Calculated properties

compound  space group  system  method  result  experiment
Mo2WTaS8  Pmm2, no. 25  +3.6% uniaxial strain along [100]  DFT-LDA  density of states N(E) averaged over approximately EF ± 0.4 eV 0.220 states/eV per atom  -
cubic Laves phase Fe2Zr  -  -  GGA-PBEsol  magnetic moment per atom 1.0 Bohr magnetons per atom  saturation moment per atom 1.03 μB (MgCu2 type)
SnHf2O6  Immm, no. 71  -  HSE  calculated minimum direct band gap 3.589 eV  -
ordered Mg0.25Zn0.75O  I-42m, no. 121  -  TPSS  harmonic mean of the directional hole effective masses 0.625 m0  -
Ni2CoPtB2  Fmm2, no. 42  on the lattice of FeCoNi2B2  rVV10  density of states N(E) averaged over approximately EF ± 0.2 eV 0.600 states/eV per atom; electron spin polarization in an energy window around EF -1.84 %; max. atomic spin moment ms 0.716 μB  -
SnHfPb2O6  P4/mmm, no. 123  -  GGA-PBEsol  E_f -2.1 eV per atom  -
ordered In0.5Sc0.5N  P3m1, no. 156  -  HSE03  calculated bandgap energy 2.4 eV  -
VW3S6Se2  P3m1, no. 156  -  PBE+D3(BJ)  magnetic moment per atom 0.1 Bohr magnetons per atom  -
ordered CuIn0.5Ga0.5O2  P-3m1, no. 164  -  GGA-PBEsol  E_f -1.2 eV per atom  -
Au4Co  P-1, no. 2  -  PET-OMat-S (machine-learned potential)  bulk modulus K 136 GPa  -
W2C  P-31m  -  PET-OMAD-S (machine-learned potential)  mean atomic volume 12 Å^3/atom  -
MgCd4Se2Te3  I-4m2  -  DFT-LDA  calculated minimum direct band gap 0.669 eV  -